Formula & Symmetry & Functional & Result \\
\hline
Cs$_2$TlCoF$_6$ (cesium thallium cobalt fluoride) & Immm & r2SCAN+U & electron effective mass m$_n$* (density of states) 24 m_0; N$_c$ at room temperature 2.9e+21 cm^-3; separation between the lowest conduction band and the next one of the same spin 0.24 eV; hole effective mass 0.98 m_0; hole density-of-states effective mass 1.3 m_0; valence-band effective DOS at room temperature 3.7e+19 cm^-3 \\
NdZnPO & R-3m & r2SCAN & Pugh's ductility index (B/G) 1.82; longitudinal wave speed c$_L$ 5.49 km/s; transverse speed of sound 3.09 km/s; average sound speed v$_{avg}$ 3.44 km/s; Debye temperature θ$_D$ 392 K; theoretical minimum κ$_L$ 0.95 W m⁻¹ K⁻¹ \\
SmYS2Br2 & Pmm2 & r2SCAN+rVV10 & electron band mass 0.98 m_0 \\
ScHfPd2 & Fm-3m & r2SCAN & NN Hf–Pd separation 2.86 Å; NN Sc–Pd separation 2.86 Å \\
beta-PbO & Pbcm & r2SCAN+rVV10 & Pugh's ductility index (B/G) 1.99; longitudinal wave speed c$_L$ 2.26 km/s; transverse speed of sound 1.24 km/s; average sound speed v$_{avg}$ 1.38 km/s; Debye temperature θ$_D$ 154 K; theoretical minimum κ$_L$ 0.37 W m⁻¹ K⁻¹ \\
Ag$_2$AlF$_6$ (silver aluminum fluoride) & P2$_1$/c & r2SCAN & Drude plasma frequency 0.66 eV; Fermi-surface rms average of v$_F$ 1.20 ×10⁵ m/s; ρ·λ 143 ×10⁻¹⁶ Ω m²; ħω_p,min 0.18 eV; maximum plasma energy ħω_p 0.89 eV; resistivity–mean free path product along the best axis 79.2 ×10⁻¹⁶ Ω m² \\
Bi$_2$MoO$_6$ (bismuth molybdenum oxide) & Cmce & r2SCAN & Bader partial charge averaged over Bi sites 2.01 e; Bader partial charge averaged over Mo sites 2.90 e; Bader partial charge averaged over O sites -1.15 e \\
Cs$_2$MnSiSe$_4$ & Fddd & r2SCAN+rVV10 & splitting between the top valence band and the next same-spin band 0.03 eV \\